DFT results

## Al,Ta-codoped polar orthorhombic HfO2 (Pca2₁) with 6.25% Al and 6.25% Ta on the cation sites, in-plane cell vectors of the polar phase's (001) plane scaled by 0% biaxial strain, own orientation of lowest energy, one special quasi-random Hf28Al2Ta2O64 cell
GGA-PBEsol results
remark: not checked against measurements
pseudocubic short-axis length: 4.981 Å
median of the three pseudocubic lattice parameters: 5.020 Å
longest pseudocubic lattice parameter: 5.230 Å

## (Sc, Cl)-codoped ZrO2 in the antipolar Pbca structure (6.25% cation and 3.12% anion substitution, respectively), fully relaxed, single Zr30Sc2O62Cl2 SQS
GGA-PBEsol results
remark: not checked against measurements
pseudocubic short-axis length: 5.045 Å
median of the three pseudocubic lattice parameters: 5.096 Å
longest pseudocubic lattice parameter: 5.273 Å

## monoclinic HfO2 (P21/c) with Sr on 3.12% of its metal sites, 1.56% of its O sites vacant as charge compensation and an extra 3.12% vacant without it, fully relaxed, single Hf31SrO61 SQS
GGA-PBEsol results
remark: not checked against measurements
pseudocubic short-axis length: 5.096 Å
median of the three pseudocubic lattice parameters: 5.186 Å
longest pseudocubic lattice parameter: 5.263 Å

## titanium-doped o-HfO2 (Pbcn), dopant content 12.5% of cation sites, in-plane cell vectors of the polar phase's (001) plane scaled by 0% biaxial strain, own orientation of lowest energy, one special quasi-random Hf28Ti4O64 cell
r²SCAN results
remark: not checked against measurements
pseudocubic short-axis length: 4.990 Å
median of the three pseudocubic lattice parameters: 5.239 Å
longest pseudocubic lattice parameter: 5.594 Å

## monoclinic (P21/c) Hf0.25Zr0.75O2 with Si on 3.12% of the cation sites, stress-free, one quasi-random Zr24Hf7SiO64 cell
r²SCAN results
remark: not checked against measurements
pseudocubic short-axis length: 5.161 Å
median of the three pseudocubic lattice parameters: 5.180 Å
longest pseudocubic lattice parameter: 5.350 Å

## Sr+Mo co-substituted HfO2 with the tetragonal P42/nmc structure (cation-site fractions: 6.25% Sr, 6.25% Mo), fully relaxed, single Hf28Sr2Mo2O64 SQS
GGA-PBEsol results
remark: not checked against measurements; the tetragonal cell is distorted, and is tetragonal only on average
pseudocubic short-axis length: 5.092 Å
median of the three pseudocubic lattice parameters: 5.121 Å
longest pseudocubic lattice parameter: 5.167 Å

## monoclinic P21/c HfO2 with 6.25% cation-site Tb doping and 1.56% of O sites vacant for charge compensation, fully relaxed, single Hf30Tb2O63 SQS
r2SCAN+rVV10 results
remark: not checked against measurements
pseudocubic short-axis length: 5.132 Å
median of the three pseudocubic lattice parameters: 5.191 Å
longest pseudocubic lattice parameter: 5.296 Å

## monoclinic-phase HfO2 (P21/c) with 6.25% of anion sites occupied by S, Hf32O60S4 periodic cell, no epitaxial constraint, relaxed lattice
GGA-PBEsol results
remark: not checked against measurements
pseudocubic short-axis length: 5.149 Å
median of the three pseudocubic lattice parameters: 5.205 Å
longest pseudocubic lattice parameter: 5.268 Å

## m-Hf0.5Zr0.5O2 (space group P21/c) with substitutional La at 3.12% of cation sites and H at 1.56% of anion sites, fully relaxed, single Zr16Hf15LaO63H SQS
LDA results
remark: not checked against measurements
pseudocubic short-axis length: 5.086 Å
median of the three pseudocubic lattice parameters: 5.174 Å
longest pseudocubic lattice parameter: 5.236 Å

## antipolar Pbca phase of HfO2 with La substituted on 12.5% of the cation sites and 3.12% of the O sites vacant for charge compensation, in-plane cell vectors of the polar phase's (111) plane scaled by +2% biaxial strain, own orientation of lowest energy, one special quasi-random Hf28La4O62 cell
GGA-PBEsol results
remark: not checked against measurements
pseudocubic short-axis length: 5.107 Å
median of the three pseudocubic lattice parameters: 5.178 Å
longest pseudocubic lattice parameter: 5.293 Å

## antipolar orthorhombic (Pbca) ZrO2 with Zn on 3.12% of the cation sites and compensating vacancies on 1.56% of the O sites, clamped to the polar phase's (111) plane at +2% biaxial strain, in its own lowest orientation, one quasi-random Zr31ZnO63 cell
GGA-PBEsol results
remark: not checked against measurements
pseudocubic short-axis length: 5.077 Å
median of the three pseudocubic lattice parameters: 5.115 Å
longest pseudocubic lattice parameter: 5.296 Å

## Y/Ta-codoped HfO2 in the antipolar Pbca phase, 6.25 cation% Y and 6.25 cation% Ta, in-plane cell vectors of the polar phase's (001) plane scaled by -2% biaxial strain, own orientation of lowest energy, one special quasi-random Hf28Y2Ta2O64 cell
r²SCAN results
remark: not checked against measurements
pseudocubic short-axis length: 4.941 Å
median of the three pseudocubic lattice parameters: 5.150 Å
longest pseudocubic lattice parameter: 5.242 Å

## Hf0.5Zr0.5O2 (Pca2₁), in-plane cell vectors of the polar phase's (101) plane scaled by -1% biaxial strain, own orientation of lowest energy, one special quasi-random Hf16Zr16O64 cell
r²SCAN results
remark: not checked against measurements
pseudocubic short-axis length: 5.000 Å
median of the three pseudocubic lattice parameters: 5.075 Å
longest pseudocubic lattice parameter: 5.264 Å

## La/Ta-codoped ZrO2 in the antipolar Pbca phase, 6.25 cation% La and 6.25 cation% Ta, in-plane cell vectors of the polar phase's (001) plane scaled by -2% biaxial strain, own orientation of lowest energy, one special quasi-random Zr28La2Ta2O64 cell
GGA-PBEsol results
remark: not checked against measurements
pseudocubic short-axis length: 4.984 Å
median of the three pseudocubic lattice parameters: 5.171 Å
longest pseudocubic lattice parameter: 5.271 Å

## antipolar Pbca phase of HfO2 with La substituted on 6.25% of the cation sites and 1.56% of the O sites vacant for charge compensation, in-plane cell vectors of the polar phase's (111) plane scaled by +3% biaxial strain, own orientation of lowest energy, one special quasi-random Hf30La2O63 cell
GGA-PBEsol results
remark: not checked against measurements
pseudocubic short-axis length: 5.116 Å
median of the three pseudocubic lattice parameters: 5.127 Å
longest pseudocubic lattice parameter: 5.300 Å

## Mg/Mo co-doped orthorhombic Pbcn HfO2 with 6.25% Mg and 6.25% Mo on the cation sites, fully relaxed, single Hf28Mg2Mo2O64 SQS
LDA results
remark: not checked against measurements
pseudocubic short-axis length: 4.856 Å
median of the three pseudocubic lattice parameters: 5.129 Å
longest pseudocubic lattice parameter: 5.633 Å

## monoclinic P21/c ZrO2 with 12.5% cation-site Al doping and 3.12% of O sites vacant for charge compensation, in-plane cell vectors of the polar phase's (001) plane scaled by 0% biaxial strain, own orientation of lowest energy, one special quasi-random Zr28Al4O62 cell
GGA-PBEsol results
remark: not checked against measurements
pseudocubic short-axis length: 5.009 Å
median of the three pseudocubic lattice parameters: 5.234 Å
longest pseudocubic lattice parameter: 5.261 Å

## vacancy-compensated Al-doped Pca2₁ HfO2, Al on 12.5% of cation sites and vacancies on 3.12% of O sites, in-plane cell vectors of the polar phase's (111) plane scaled by 0% biaxial strain, own orientation of lowest energy, one special quasi-random Hf28Al4O62 cell
LDA results
remark: not checked against measurements
pseudocubic short-axis length: 4.929 Å
median of the three pseudocubic lattice parameters: 4.970 Å
longest pseudocubic lattice parameter: 5.184 Å

## non-polar orthorhombic (Pbcn) HfO2 with C on 3.12% of the anion sites and compensating vacancies on 3.12% of the O sites, stress-free, Hf32C2O60 cell
GGA-PBEsol results
remark: not checked against measurements
pseudocubic short-axis length: 4.965 Å
median of the three pseudocubic lattice parameters: 5.211 Å
longest pseudocubic lattice parameter: 5.673 Å

## vacancy-compensated Y-doped Pca2₁ HfO2, Y on 6.25% of cation sites and vacancies on 1.56% of O sites, in-plane cell vectors of the polar phase's (111) plane scaled by +1% biaxial strain, own orientation of lowest energy, one special quasi-random Hf30Y2O63 cell
LDA results
remark: not checked against measurements
pseudocubic short-axis length: 5.014 Å
median of the three pseudocubic lattice parameters: 5.047 Å
longest pseudocubic lattice parameter: 5.211 Å

## HfO2 in the tetragonal P42/nmc structure with Be replacing 3.12% of the cations, charge-balanced by vacancies on 1.56% of the O sites, in-plane cell vectors of the polar phase's (111) plane scaled by -2% biaxial strain, own orientation of lowest energy, one special quasi-random Hf31BeO63 cell
r2SCAN+rVV10 results
remark: not checked against measurements; the tetragonal cell is distorted, and is tetragonal only on average
pseudocubic short-axis length: 5.064 Å
median of the three pseudocubic lattice parameters: 5.064 Å
longest pseudocubic lattice parameter: 5.116 Å

## Sc/P-codoped HfO2 in the antipolar Pbca phase, 3.12 cation% Sc and 3.12 cation% P, fully relaxed, single Hf30ScPO64 SQS
r²SCAN results
remark: not checked against measurements
pseudocubic short-axis length: 5.004 Å
median of the three pseudocubic lattice parameters: 5.078 Å
longest pseudocubic lattice parameter: 5.241 Å

## polar orthorhombic (Pca21) Hf0.5Zr0.5O2 with Sn on 6.25% of the cation sites, clamped to the polar phase's (001) plane at -2% biaxial strain, in its own lowest orientation, one quasi-random Hf15Zr15Sn2O64 cell
LDA results
remark: not checked against measurements
pseudocubic short-axis length: 4.896 Å
median of the three pseudocubic lattice parameters: 5.097 Å
longest pseudocubic lattice parameter: 5.219 Å

## polar orthorhombic (Pca21) ZrO2 with uncompensated vacancies on 3.12% of the O sites, clamped to the polar phase's (001) plane at -2% biaxial strain, in its own lowest orientation, Zr32O62 cell
r2SCAN+rVV10 results
remark: not checked against measurements
pseudocubic short-axis length: 4.962 Å
median of the three pseudocubic lattice parameters: 5.163 Å
longest pseudocubic lattice parameter: 5.282 Å